According to r2SCAN+rVV10, Sc2CuAl (P4/mmm) has a formation energy of -0.38 eV/atom.